Simulation summary

crystal  space group  system  method  remark  result
amorphous In-Ga mixed oxide with a molar In-to-Ga ratio of 1:2  -  O atom (bonded to 1 In and 2 Ga; 2.48 Å from the defect) at an O vacancy with two H 3.5 and 4.1 Å away (charge 0; as two H on metals; the missing O was bonded to 1 In and 2 Ga; the metals nearest to the vacant site are Ga at 2.0 Å, In at 2.0 Å, Ga at 2.3 Å, In at 3.0 Å and In at 3.5 Å)  DFT-r2SCAN  such values missed their lab check; a learned potential made the glass  ¹⁷O quadrupole coupling C_Q (eQV_zz/h) 5.17 MHz; quadrupolar asymmetry parameter η_Q 0.57
Ga dangling bond (backed by two As and one O) with Ge in place of the Ga near the interface of Al2O3 on Ga-terminated GaAs(001)  -  0.7 Å from interface 1 into the GaAs, whose upper (001) face is cation-terminated and abuts Al₂O₃  DFT-HSE06  one site in one model; this method missed its lab check  isotropic 73Ge hyperfine splitting constant of the atom bearing the most spin density, in the +1 charge state -248.2 MHz
amorphous oxide with a metal composition of In:Ga:Zn = 1:1:4  -  Zn atom (bonded to 4 O; 3.79 Å from the defect) at an O vacancy holding two H (charge +2; as one H on metal and a hydroxyl; the missing O was bonded to 1 In, 1 Ga and 2 Zn; nearest metals Ga at 1.9 Å, Zn at 2.0 Å, In at 2.6 Å, Ga at 3.3 Å and Zn at 3.5 Å)  LAK on r²SCAN geometries  such values missed their lab check; a learned potential made the glass; the structure isn't a minimum in HSE06  ⁶⁷Zn NMR quadrupolar coupling parameter C_Q 15.2 MHz
As-vacancy defect near the interface of pseudomorphically strained In₀.₅Al₀.₅As on In₀.₅Ga₀.₅As(001)  -  3.7 Å into In₀.₅Ga₀.₅As from interface 1, local environment 2 Ga + 2 In  TASK  one site in one model; not converged with the cell's size; the same calculation in HSE06 missed its lab check  U_eff (q = 0) 0.02 eV; U_eff (q = -1) 0.43 eV
substitutional Mn on the Ru site at the Σ7(321)[-111] symmetric tilt grain boundary in CsCl-type RuAl  -  number of solute atoms per unit GB area = 1.0 nm⁻²  DFT-r2SCAN  not checked against measurements  segregation energy at the most favourable site relative to the corresponding bulk RuAl site, negative if bound -0.17 eV
aqueous-phase Si–Si bond scission in the SiH(OH)₂-SiH₃ cluster model of Si through acid hydrolysis by H₃O⁺  -  3 extra explicit H2O, [etchant] = 1 M, direct route, no adduct  ωB97M-V/SMD//B3LYP-D4  this method missed its lab check; probably too high, as the hydronium must stay beside the bond  electronic part (gas phase) of the Gibbs activation barrier at 25 °C 244.9 kJ/mol; implicit solvation term in ΔG‡ (25 °C) -167.7 kJ/mol; vibrational zero-point term in the activation Gibbs energy at T = 25 °C 7.8 kJ/mol; thermal enthalpy contribution to the Gibbs free energy of activation at 25 °C -5.2 kJ/mol; contribution of the entropy of activation to ΔG‡ at 25 °C (−TΔS‡) 61.0 kJ/mol
amorphous oxide with a metal composition of In:Ga:Zn = 4:1:1  -  In atom (with a share of the trapped electrons; neighbours O at 2.18, 2.19, 2.23 and 2.56 Å; nearest metal In at 2.95 Å; 1.73 Å from the defect) at an O vacancy with one H 3.5 Å away (charge -1; as H on metal; the missing O was bonded to 2 In and 1 Ga; the metals nearest to the vacant site are In at 1.7 Å, In at 1.8 Å, In at 2.1 Å, In at 3.0 Å and In at 3.6 Å)  HSE06 ΔSCF on r²SCAN geometries  not checked against measurements; a learned potential made the glass; it may ionize in a larger cell; metals trap two of the electrons, and in HSE06 such forms are almost never as stable as charge +1; without the cell's charged background, about 0.2 eV higher per unit of positive charge  core-electron binding energy shift ΔCEBE of In 3d from the In mean in the defect-free film -0.32 eV
gas-phase dissociative ionization e⁻ + GeMe2(NMe2) → GeMe2 + NMe2⁺ (rearranged) + 2 e⁻  -  -  ωB97M-V//ωB97X-D3(BJ)  not checked against measurements; a structure keeps a stray imaginary mode  thermochemical reaction threshold ΔE(0 K) 7.70 eV
adsorbate-free Ir (111) facet  -  surface Ir atom (bonded to 9 Ir, and to O of the adsorbate; 0.1 Å above the adsorbate-free surface's top heavy atom) beside the adsorbed product of the step AlMe2(OiPr) → AlMe(OiPr)* + Me*, adsorbed at a surface density of 0.98 × 10¹⁴ per cm²  PBEsol ΔSCF on r²SCAN+rVV10 geometries  its lab check passed, but had no case like this; the product may have lower forms  Ir 4f7/2 core-level binding energy relative to E_F (calibrated against one experimental peak) 60.75 eV; Ir 4f7/2 binding energy shift relative to the substrate peak -0.06 eV
amorphous oxide with a metal composition of In:Ga:Zn = 5:1:3  -  H atom (neighbours Zn at 1.67 Å (which has 4 O), In at 2.11 Å (5 O); nearest O at 2.63 and 2.79 Å) at an O vacancy holding one H (charge -1; as H on metal; the missing O was bonded to 2 In, 1 Ga and 1 Zn; nearest metals Ga at 1.8 Å, In at 2.1 Å, In at 2.2 Å, Zn at 2.2 Å and In at 3.5 Å)  DFT-r2SCAN  such values missed their lab check, which had only other elements; a learned potential made the glass; it may ionize in a larger cell; metals trap two of the electrons, and in HSE06 such forms are almost never as stable as charge +1  C_Q (e²qQ/h) of ²H 0.061 MHz; quadrupolar asymmetry parameter η_Q 0.07
short-circuited capacitor of tetragonal P4mm PbZr₀.₅Ti₀.₅O₃(001) with TiN(001) electrodes  -  17 cation planes thick, ending in (Zr,Ti)O2, ordered alloy, rock-salt TiN strained to fit the film, abrupt single-domain model  TASK on r²SCAN+rVV10 geometries  the same calculation in r2SCAN+rVV10 missed its lab check; the electrode is strained by up to 5.5%; carriers spilled into the film in r2SCAN+rVV10, so barriers and fields reflect a pinned band edge, not the interface; includes any change in the interface's bonding  change in electron barrier height on polarisation reversal (pointing away from the electrode minus towards it) 0.68 eV
amorphous In-Zn mixed oxide with a molar In-to-Zn ratio of 1:3  -  O atom (bonded to 1 In and 3 Zn; 3.35 Å from the defect) (the higher in shift of 2 such) at an O vacancy holding one H (charge -1; as H on metal; the missing O was bonded to 1 In and 3 Zn; nearest metals Zn at 1.5 Å, Zn at 1.9 Å, In at 2.2 Å, Zn at 2.7 Å and Zn at 2.9 Å)  DFT-r2SCAN  not checked against measurements; a learned potential made the glass; it may ionize in a larger cell; metals trap two of the electrons, and in HSE06 such forms are almost never as stable as charge +1; without the cell's charged background, about 0.2 eV higher per unit of positive charge; with the core hole its sign may differ  initial-state ΔBE(O 1s) vs. the O mean in the defect-free film 0.16 eV; initial-state O 1s core-level shift (CLS) from the same atom's binding energy in the pristine structure -0.05 eV
monoclinic ZrO2  P21/c  Ni on Zr's site, charge -1, spin 1/2, about C1 symmetry, nucleus: Zr with 7 O at 2.05 to 2.30 Å, 3.8 Å from the atom with the most spin  DFT-HSE06  hardly checked against measurements for such a metal; the isotropic part is numerically unsure by about 3 MHz; the isotropic part lacks core polarization  ⁹¹Zr Fermi contact term A_iso 5.62 MHz
Pd(111) with its terrace covered by 1.0 Br per nm²  -  etch step *Pd + *Br → PdBr(g) (the Pd is an adatom, and takes Br from the terrace), simulation cell with a 1.05 nm² cross-section parallel to the surface  rev-vdW-DF2//r²SCAN+rVV10  not checked against measurements; its electronic state is in doubt; the open-shell product is less sure  reaction energy including product desorption 3.33 eV; desorption energy of the gaseous reaction product 3.31 eV
CoSi2  Fm-3m  Fe on Co's site  DFT-r2SCAN  not checked against measurements  Fe impurity formation energy, referenced to bulk Fe and bulk Co 1.04 eV
β-phase Si₃N₄ (0001) surface with areal densities of 6.0 NH₂/nm² and 6.0 NH/nm²  -  band of the N-H stretch of hydrogen-bonded NH bonded to two Si (one mode per cell) at the reacting site after the step N-H* + B2H6 → N-B2H5* + H2, cell covering 1.5 square nanometres  rev-vdW-DF2  not checked against measurements; the product may have lower forms  per-cell infrared absorption intensity for light polarized normal to the surface 22 km/mol
monoclinic hafnium oxide  -  W–Ba defect pair (WHf–BaHf), charge +1, spin 1/2, about C1 symmetry, nucleus: W with 7 O at 1.79 to 2.25 Å, part of the defect, 4.68 Å from the atom with the most spin  r²SCAN on HSE06 geometries  a lower, rearranged state exists  Voronoi spin population of the atom 0.000 electrons
the reaction TiCpCl3* → Ti(cyclo[CCHCHCHCH])Cl3* + H* on Al-terminated γ-TiAl(110) precovered with 7.3 Cl per nm²  -  1.37 nm² cell  RPBE//rev-vdW-DF2  the surface itself rearranges; counts from the reactant's rearranged layer; the top may be too high, as its layer is in a higher form than the reactant's; the search may have missed a lower arrangement of the layer; may include a further rebuilding of the surface; the layer is metastable  change in transition-state energy from the clean surface, with both energies relative to the gas 0.99 eV
substitutional Mo on the Ta site 3.3 Å below the N-terminated ε-TaN(10-11) surface  -  -  rev-vdW-DF2  this method missed its lab check on pure metals  substitutional formation energy E_form (Mo supplied by solid molybdenum, Ta removed to solid tantalum) 1.23 eV
hexagonal lanthanum oxide  -  Mn-for-La substitution (MnLa), charge +2, spin 1, about C3v symmetry, nucleus: O with 1 Mn at 1.68 Å and 3 La at 2.72 to 2.85 Å, 1.68 Å from the atom with the most spin, mean of 3 alike  r²SCAN on HSE06 geometries  -  ¹⁷O NQCC -3.95 MHz; Voronoi spin population of the atom 0.059 electrons
clean (101) face of TiO₂ in the anatase structure  -  F atom (bonded to H, and to Ti of the surface; donating an H bond to O) of intact adsorbed HF, adsorbed at a surface density of 0.86 × 10¹⁴ per cm²  r²SCAN ΔSCF on r²SCAN+rVV10 geometries  its lab check passed, but had no case like this  F 1s BE (vs. E_vac of the adsorbate-free surface, one-point calibration to experiment) 692.54 eV
4H-silicon carbide  -  Sc–Sc defect pair (ScSi–ScSi), Si(k) and Si(k) sites, total magnetization 1 μ_B (q = -1) and 0 μ_B (q = -2)  HISS  the pair isn't bound at some charges; such barriers missed their lab check, and real ones can be far lower  classical barrier for electron capture at charge state -1 (configuration-coordinate diagram) 2.33 eV; E_b (Marcus), electron capture, q = -1 2.41 eV; activation barrier for capture of a hole at charge -2, Marcus model 0.37 eV
Pd substituting for one Ru atom at a depth of 0.3 Å in Ru(10-11)  -  -  rev-vdW-DF2  -  signed vertical distance of Pd above the clean slab's top atoms -0.15 Å; Pd displacement from the ideal lattice site 0.15 Å; d_min(Pd–Ru) 2.66 Å; Pd Bader charge -0.28 e; max. host atom displacement 0.05 Å
alpha-alumina  -  La–La defect pair (LaAl–LaAl), charge -1, spin 1/2, about C1 symmetry, nucleus: O with 3 Al at 1.79 to 1.98 Å and 1 La at 2.20 Å, 2.2 Å from the atom with the most spin  DFT-HSE06  -  principal component of A(¹⁷O) with the smallest absolute value -37.9 MHz; ¹⁷O A-tensor eigenvalue of intermediate magnitude -38.4 MHz; largest-magnitude principal value of the ¹⁷O hyperfine tensor -56.7 MHz; A_iso^core(¹⁷O) 3.77 MHz
Ga dangling bond with three N back-bonds plus an added Cl atom near the interface between SiO₂ and the polar faces of Al₀.₂₅Ga₀.₇₅N  -  0.6 Å from interface 1 on the Al₀.₂₅Ga₀.₇₅N side, metal-face Al₀.₂₅Ga₀.₇₅N(0001) in contact with SiO₂  DFT-r2SCAN  one site in one model; one charge is only metastable; a lower structure may be missing; the passivant also bonds to other atoms; a nearby site is lower; a lower state of another sort isn't counted; the same calculation in HSE06 missed its lab check  ε(-1/-2) − E_VBM, Al₀.₂₅Ga₀.₇₅N 3.28 eV
otherwise H-covered Si(110)  -  band of the rock of SiH2 bonded to Ge and Si (mixed with the rock of SiH3 bonded to Si; one mode per cell) at the reacting site after the step Si2H6(g) → Si2H5* + H* (at two bonded surface atoms (bare Ge and bare Ge)), 1.3 nm² cell  rev-vdW-DF2  not checked against measurements; the product may have lower forms; less sure, as it couples to atoms that were held  per-cell infrared absorption intensity for light polarized normal to the surface 0.5 km/mol
amorphous oxide with a metal composition of In:Ga:Zn = 2:3:1  -  Zn atom (bonded to 4 O at 1.94 to 2.12 Å), quenched, defect-free, sample ID 6  LAK on r²SCAN geometries  such values missed their lab check; a learned potential made the glass  ⁶⁷Zn NMR quadrupolar coupling parameter C_Q 24.0 MHz
amorphous In-Ga-Zn oxide (In:Ga:Zn = 3:2:1)  -  O atom (of a hydroxyl; neighbours Ga at 1.98 Å (which has 4 O), In at 2.17 Å (6 O); H at 0.978 Å; 0.98 Å from the defect) at interstitial H (charge -1; as a hydroxyl; nearest metals Ga at 2.4 Å, In at 2.5 Å, In at 2.8 Å, In at 3.0 Å and In at 3.6 Å)  DFT-r2SCAN  not checked against measurements; a learned potential made the glass; it may ionize in a larger cell; metals trap two of the electrons, and in HSE06 such forms are almost never as stable as charge +1; without the cell's charged background, about 0.2 eV higher per unit of positive charge; with the core hole its sign may differ  initial-state ΔBE(O 1s) vs. the O mean in the defect-free film 1.39 eV; initial-state O 1s core-level shift (CLS) from the same atom's binding energy in the pristine structure 1.37 eV
CH₃N* → CH₃* + N* on η2-CuAl(001) (Al/Cu-terminated, axis convention b < c < a)  -  -  harmonic transition-state theory on optB88-vdW//rev-vdW-DF2  the same calculation in rev-vdW-DF2 missed its lab check on barriers  log10 of the rate constant of the forward reaction in s⁻¹ at 200 °C -5.7; log10 of the rate constant of the forward reaction in s⁻¹ at 300 °C -2.2; log10 of the rate constant of the forward reaction in s⁻¹ at 400 °C 0.2; log10 of the reverse rate constant in s⁻¹ at 300 °C, per site at unit coverages -5.4
antipolar orthorhombic (Pbca) HfO2 with Mg on 3.12% of the cation sites, compensating vacancies on 1.56% of the O sites and uncompensated vacancies on 1.56% of the O sites  -  stress-free, one quasi-random Hf31MgO62 cell  DFT-r2SCAN  not checked against measurements  total energy relative to the ferroelectric orthorhombic phase (Pca21) -10.8 meV per formula unit
O vacancy with Mg in place of Hf beside it near the interface of monoclinic HfO2(001) on amorphous SiO2  -  0.2 Å inside the m-HfO₂ layer, measured from interface 1  TASK  one site in one model; a nearby site is lower; a lower state of another sort isn't counted; the same calculation in HSE06 missed its lab check  defect level (0/-2) measured from the valence band edge of monoclinic HfO₂ 3.65 eV
proton dissociation step [In(C₃H₄N₂)₂(H₂O)₄]^3+ <=> [In(C₃H₄N₂)₂(OH)(H₂O)₃]^2+ + H^+ in water  -  ligand, in any protonation state: pyrazole  ωB97M-V/SMD//B3LYP-D4 with no outer waters and a literature proton hydration energy  this method missed its lab check; the method's mean absolute error on like measurements is 4.1 log units  negative base-10 logarithm of the acid dissociation constant at 25 °C -1.2; Δ_rG° at 25 °C -6.8 kJ/mol